Simulation summary

Within r2SCAN with HSE06 band edges, Al on Ge's site in Be2GeSiP4 (space group I-4) (in the growth that favours it most) is found to have a formation energy with Fermi level at valence band top (charge 0) of 1.05 eV and a formation energy with Fermi level at valence band top (charge -1) of 1.11 eV. The point defect V<sub>S</sub> in Hg<sub>2</sub>MgS<sub>3</sub> (space group Cmc2<sub>1</sub>, no. 36) (site 8b at 0.16 0.33 0.88, in the growth that favours it most) was studied in r2SCAN+rVV10 with HSE06 band edges, where its formation energy with Fermi level at valence band top (charge +2) equals -0.52 eV, its formation energy with Fermi level at valence band top (charge 0) equals 1.29 eV, its formation energy with Fermi level at valence band top (charge -1) equals 3.40 eV and its formation energy with Fermi level at valence band top (charge -2) equals 5.24 eV.